Calculated properties

ferroelectric orthorhombic hafnia (at p = 8 GPa) was studied in PBE, where its enthalpy relative to the P42/nmc structure equals -24.56 meV/atom.
Within MACE-MPA-0 (machine-learned potential), titanium(IV) sulfide (P6_3/mmc, no. 194) (at p = 4 GPa) (remark: doubtful) is found to have an enthalpy relative to the P42/nmc structure of -109.8 meV/atom.
monoclinic zirconium dioxide (P2_1/c, no. 14) (at p = 7.5 GPa) was studied in PBEsol, where its enthalpy relative to the P42/nmc structure equals -4.090 meV/atom.